DFT results

DFT (r2SCAN) run on trigonal MgHgZn4S6 [P3m1, trigonal], neutral Hg antisite on the Zn site (Hg_Zn) (site 1 of 4), 36-site supercell finished: mean outward shift of the defect site's first shell of neighbours = 0.181 Å, largest shift of a host atom = 0.190 Å
DFT (PBEsol) run on MoGe2O6 [C2/c], (001) surface, 10.6 Å film finished: largest spin moment on one atom = 0.487 μB
DFT (r2SCAN) run on rhombohedral Mg4Pd3Au [R-3m, rhombohedral], (11-20) facet, 9.0 Å thick finished: density of states within about 0.2 eV of the Fermi level = 0.356 states/eV per atom
DFT (r2SCAN) run on L12 TaRh3 [Pm-3m], Ag substituting for Ta, 1 in 8 finished: density of states within about 0.4 eV of the Fermi level = 0.692 states/eV per atom
DFT (r2SCAN) run on HfZrS4, neutral vacant S site (Va_S) (next to 1 Hf and 2 Zr) in a sheet, 24-site supercell finished: work function = 4.91 eV
hybrid DFT (HSE06) run on tetragonal ScPt6Zn [P4/mmm, tetragonal], Zn-site Mg (Mg_Zn), 1 out of 4 finished: density of states within about 0.4 eV of the Fermi level = 0.564 states/eV per atom
r²SCAN+D3(BJ) run on monoclinic Sc4CN [C2/m, monoclinic] finished: volume = 16.5 Å³/atom
DFT (PBEsol) run on tetragonal Hf2SnSb3 [P-4m2, tetragonal], neutral C at an interstitial site (C_i), 24-site supercell finished: density of states within about 0.4 eV of the Fermi level = 0.311 states/eV per atom
DFT (r2SCAN) run on monoclinic W2Co3Pt4 [C2/m, monoclinic] finished: density of states within about 0.4 eV of the Fermi level = 0.617 states/eV per atom, spin polarisation near the Fermi level = -48.54 %, largest spin moment on one atom = 1.883 μB
HSE06+D3(BJ) run on monoclinic Hg2ZnS3 [C2, monoclinic], Hg-site Ga (Ga_Hg), 12.5% Ga doping (remark: doubtful: the moment doesn't fit the electron count, so bands are partly filled on this k-mesh) finished: calculated widest gap near the Fermi level = 1.199 eV, calculated gap between filled and empty levels = 0.000 eV, net spin moment of the cell = 0.500 μB, largest spin moment on one atom = 0.134 μB
HSE06+D3(BJ) run on monoclinic TaNb5C3Se6 [Cm, monoclinic] finished: formation energy = -0.94 eV/atom
DFT (PBEsol) run on trigonal UBi2O6 [P-3m1, trigonal], (11-20) facet, 7.7 Å thick finished: ionization energy = 5.40 eV
hybrid DFT (HSE06) run on cubic V3W [Fm-3m, cubic], (110) facet, 6.4 Å thick finished: work function = 4.99 eV
DFT (r2SCAN) run on WRu2Si [P4/mmm], (110) surface, 8.1 Å film finished: density of states within about 0.2 eV of the Fermi level = 0.685 states/eV per atom
hybrid DFT (HSE06) run on monoclinic Co2Pt4CuAl [Cm, monoclinic] finished: density of states within about 0.2 eV of the Fermi level = 0.373 states/eV per atom, spin polarisation near the Fermi level = -7.48 %, largest spin moment on one atom = 2.447 μB
DFT (PBEsol) run on orthorhombic Ta3B4 [Immm, orthorhombic], Ta-site Cu (Cu_Ta) (7-fold site), 1 out of 15 finished: density of states within about 0.4 eV of the Fermi level = 0.221 states/eV per atom
HISS run on Ta4AlC3 MAX phase, Al-site Cd (Cd_Al), 16.7% Cd doping finished: density of states within about 0.4 eV of the Fermi level = 0.239 states/eV per atom
hybrid DFT (HSE06) run on rhombohedral PtNiO2 [R-3m, rhombohedral] (remark: not the ground state) finished: calculated band gap = 0.00 eV
DFT (PBEsol) run on orthorhombic CrCo2 [Cmcm, orthorhombic], (001) facet, 3.9 Å thick (remark: doubtful) finished: work function = 5.03 eV
DFT (LDA) run on triclinic BiSbSTe2 [P1, triclinic], neutral vacant Sb site (Va_Sb) (6-fold site), 30-site supercell (remark: doubtful) finished: net spin moment of the cell = 0.469 μB, largest spin moment on one atom = 0.191 μB
PET-OMat-S (machine-learned potential) run on CuInS2 [Pnma], (110) surface, 9.2 Å film finished: surface energy = 0.25 J/m2
hybrid DFT (HSE06) run on SnGe6Si [Cm] finished: density of states within about 0.4 eV of the Fermi level = 0.016 states/eV per atom
DFT (LDA) run on trigonal Cs2Sb2Al2O7 [P-3m1, trigonal], (10-11) facet, 8.7 Å thick finished: electron affinity = 3.05 eV
HISS run on tetragonal UNI [P4/nmm, tetragonal], 2D slab, 2-layer (remark: doubtful) finished: electron affinity = 3.35 eV